1. amorphous La39Al33Ti19Y9 oxide: r2SCAN+rVV10 (remark: a learned potential made the glass) density 4.905 g/cc, modulus of elasticity 94.3 GPa, mean cationic coordination number ⟨CN⟩ 5.80, bond length (mean) 2.202 Å, energy of formation ΔEf -3.54 eV per atom
2. glassy Al13.5Si10.9Ge9.4Li3.7O62.5: r2SCAN+rVV10 (remark: a learned potential made the glass) density 2.961 g/cc, modulus of elasticity 76.0 GPa, mean cationic coordination number ⟨CN⟩ 4.16, bond length (mean) 1.758 Å, energy of formation ΔEf -2.65 eV per atom
3. amorphous Al51Ge28Si21 oxide: r2SCAN+rVV10 (remark: a learned potential made the glass) density 3.276 g/cc, modulus of elasticity 99.3 GPa, mean cationic coordination number ⟨CN⟩ 4.38, bond length (mean) 1.764 Å, energy of formation ΔEf -2.68 eV per atom
4. melt-quenched amorphous iron-hafnium-boron (71 at.% Fe, 8 at.% Hf and 21 at.% B): r2SCAN meta-GGA (remark: a learned potential made the glass) density 8.370 g/cc, mean coordination number ⟨r⟩ 12.1, bond length (mean) 2.510 Å, energy of formation ΔEf -0.0292 eV per atom
5. glassy Zr14.3Hf11.2Al9.4O65.1: r2SCAN+rVV10 (remark: a learned potential made the glass) density 6.384 g/cc, modulus of elasticity 141 GPa, mean cationic coordination number ⟨CN⟩ 6.00, bond length (mean) 2.054 Å, energy of formation ΔEf -3.57 eV per atom
6. melt-quenched amorphous iron-tantalum-boron-phosphorus (69 at.% Fe, 17 at.% Ta, 5 at.% B and 9 at.% P): r2SCAN meta-GGA (remark: a learned potential made the glass) density 9.604 g/cc, mean coordination number ⟨r⟩ 12.2, bond length (mean) 2.606 Å, energy of formation ΔEf -0.0127 eV per atom
7. glassy Si20.5B8.3Zr5.9O65.3: r2SCAN+rVV10 (remark: a learned potential made the glass) density 2.627 g/cc, modulus of elasticity 55.1 GPa, mean cationic coordination number ⟨CN⟩ 4.01, bond length (mean) 1.674 Å, energy of formation ΔEf -2.97 eV per atom
8. glassy Si24.9Y10.2O65: r2SCAN+rVV10 (remark: a learned potential made the glass) density 3.179 g/cc, modulus of elasticity 79.6 GPa, mean cationic coordination number ⟨CN⟩ 4.68, bond length (mean) 1.894 Å, energy of formation ΔEf -3.21 eV per atom
9. glassy germanium-silicon-tellurium-selenium (40 at.% Ge, 7 at.% Si, 39.2 at.% Te and 13.8 at.% Se): a learned potential density 4.935 g/cc, number density 32.32 atoms/nm³, average coordination 3.005
10. glassy germanium-antimony-tellurium-selenium (25 at.% Ge, 25 at.% Sb, 26 at.% Te and 24 at.% Se): a learned potential density 5.364 g/cc, number density 32.07 atoms/nm³, average coordination 3.008
11. glassy germanium-arsenic-antimony-selenium (23 at.% Ge, 18 at.% As, 18 at.% Sb and 41 at.% Se): r2SCAN+rVV10 (remark: a learned potential made the glass) density 4.907 g/cc, modulus of elasticity 23.8 GPa, mean coordination number ⟨r⟩ 2.86, bond length (mean) 2.525 Å, energy of formation ΔEf -0.0794 eV per atom
12. glassy La23.2Al12.6Si3.5O60.7: a learned potential density 5.061 g/cc, number density 65.84 atoms/nm³, mean cationic coordination number 5.77
13. amorphous Sb17Se74Te9: r2SCAN+rVV10 (remark: a learned potential made the glass) density 4.848 g/cc, modulus of elasticity 16.7 GPa, bond length (mean) 2.545 Å, energy of formation ΔEf -0.00902 eV per atom
14. glassy phosphorus-selenium (12 at.% P and 88 at.% Se): r2SCAN+rVV10 (remark: a learned potential made the glass) density 4.005 g/cc, modulus of elasticity 12.4 GPa, mean coordination number ⟨r⟩ 2.12, bond length (mean) 2.330 Å, energy of formation ΔEf 0.0696 eV per atom
15. glassy Si23La12.4O64.6: r2SCAN+rVV10 (remark: a learned potential made the glass) density 3.983 g/cc, modulus of elasticity 73.7 GPa, mean cationic coordination number ⟨CN⟩ 5.07, bond length (mean) 2.056 Å, energy of formation ΔEf -3.28 eV per atom
16. glassy Ge20.1Zr11.6Ba2.4O65.9: r2SCAN+rVV10 (remark: a learned potential made the glass) density 4.639 g/cc, modulus of elasticity 76.2 GPa, mean cationic coordination number ⟨CN⟩ 5.24, bond length (mean) 2.030 Å, energy of formation ΔEf -2.47 eV per atom
17. melt-quenched amorphous Co3TiB: r2SCAN meta-GGA (remark: a learned potential made the glass) density 7.345 g/cc, mean coordination number ⟨r⟩ 12.1, bond length (mean) 2.477 Å, energy of formation ΔEf -0.169 eV per atom
18. glassy Zr17.4La11.1Y5.6Ba3O62.9: r2SCAN+rVV10 (remark: a learned potential made the glass) density 5.637 g/cc, modulus of elasticity 99.4 GPa, mean cationic coordination number ⟨CN⟩ 6.49, bond length (mean) 2.329 Å, energy of formation ΔEf -3.69 eV per atom
19. glassy germanium-silicon-tellurium-selenium (26 at.% Ge, 17 at.% Si, 22.2 at.% Te and 34.8 at.% Se): a learned potential density 4.225 g/cc, number density 32.01 atoms/nm³, average coordination 2.876
20. melt-quenched amorphous titanium-yttrium-zirconium (69 at.% Ti, 19 at.% Y and 12 at.% Zr): r2SCAN meta-GGA (remark: a learned potential made the glass) density 4.849 g/cc, mean coordination number ⟨r⟩ 11.9, bond length (mean) 3.061 Å, energy of formation ΔEf 0.188 eV per atom
21. amorphous Hf90Al10 oxynitride with 14% N: r2SCAN+rVV10 (remark: a learned potential made the glass) density 9.139 g/cc, modulus of elasticity 146 GPa, mean cationic coordination number ⟨CN⟩ 6.06, bond length (mean) 2.093 Å, energy of formation ΔEf -3.37 eV per atom
22. glassy Zr29.1Ta3.6O67.3: r2SCAN+rVV10 (remark: a learned potential made the glass) density 5.891 g/cc, modulus of elasticity 135 GPa, mean cationic coordination number ⟨CN⟩ 6.57, bond length (mean) 2.126 Å, energy of formation ΔEf -3.58 eV per atom
23. glassy Y19.9Ta14.4O65.8: r2SCAN+rVV10 (remark: a learned potential made the glass) density 6.587 g/cc, modulus of elasticity 107 GPa, mean cationic coordination number ⟨CN⟩ 6.36, bond length (mean) 2.186 Å, energy of formation ΔEf -3.52 eV per atom
24. glassy Al26.8Si5.4Hf3.4La2.7O61.8: r2SCAN+rVV10 (remark: a learned potential made the glass) density 3.996 g/cc, modulus of elasticity 128 GPa, mean cationic coordination number ⟨CN⟩ 4.77, bond length (mean) 1.895 Å, energy of formation ΔEf -3.28 eV per atom